According to SevenNet-l3i5+D3(BJ) (machine-learned potential), a sheet of In₂SeS (remark: without LO-TO splitting) has a highest optical phonon frequency at Γ of 255 cm⁻¹.
At the DFT (PBE) level, β-cobalt monoaluminide (+1% biaxial strain in the (001) plane) shows an average volume per atom of 11.7 Å^3/atom.
At the r2SCAN meta-GGA level, In5P4As (I-4m2) shows a hole effective mass (harmonic mean over directions) of 0.140 m_e.
At the r2SCAN meta-GGA level, Pb2GeSn (P3m1) shows a density of states N(E) averaged over approximately EF ± 0.2 eV of 0.556 states/eV per atom.
According to DFT (PBEsol), Al₂Ga₃InN₆ (Cm) (+1.5% biaxial strain in the (010) plane) has an E(ε) − E(0) of 5.767 meV per atom and a mean biaxial stress (tension positive) of 5.369 GPa.
According to MACE-MPA-0+D3(BJ) (machine-learned potential), Na₂ClBr (R3̄m) (+1% biaxial strain in the (10-10) plane) has an average volume per atom of 24.1 Å^3/atom.
According to rev-vdW-DF2, Ge₂As₂Te₅ (P3̄m1) (-2.4% biaxial strain in the (0001) plane) has an average volume per atom of 27.0 Å^3/atom.
According to PBE+D3(BJ), Mo₃WS₆Se₂ (P3m1) (+3% biaxial strain in the (0001) plane) has a lattice parameter a of 3.275 Å, a c of 24.20 Å, a crystallographic density Dx of 6.070 g/cm³, an average nearest-neighbor distance ⟨dNN⟩ of 2.445 Å, a shortest center-to-vertex distance in the S coordination polyhedron of 2.420 Å and a d_max from S to its first coordination shell of 2.430 Å.